Within r2SCAN on r2SCAN+rVV10 geometries, an O atom (bonded to O and Si of the surface) of adsorbed atomic O on α-cristobalite SiO2(101) with 4.9 single silanols per nm² (coverage 0.61 per nm²) (remark: at best metastable, as a reacted form is lower; a bond of the surface opens) is found to have a ground-state q_Bader(O) of -0.81 e.
A surface O atom (bonded to Hf, and to Hf of the adsorbate; accepting an H bond from O; level with the adsorbate-free surface's top heavy atom) beside the adsorbed product of the step O-H* + Hf(NEtMe)4 → O-Hf(NEtMe)3* + HNEtMe on hydroxylated monoclinic HfO2(-111), with 2.3 terminal OH and 2.3 bridging OH per nm² (coverage 0.76 per nm²) was studied in r2SCAN on r2SCAN+rVV10 geometries (remark: the product may have lower forms), where its ground-state q_Bader(O) equals -1.24 e and its O Bader charge (core-hole state, incl. hole charge) equals -0.75 e.
Within r2SCAN on r2SCAN+rVV10 geometries, an O atom (in C5H7O2; bonded to C, and to Al of the surface; accepting an H bond from O; one of 2 alike) of reacted acetylacetone (enol) (split into C5H7O2 (on Al) and H (on O)) on bare α-Al2O3(0001) (coverage 0.73 per nm²) (remark: other products may be lower) is found to have a ground-state q_Bader(O) of -1.33 e, an O Bader charge (core-hole state, incl. hole charge) of -0.78 e and a screening electrons gained by the adsorbate with the core hole (Bader count, which overstates charge transfer) of 0.14.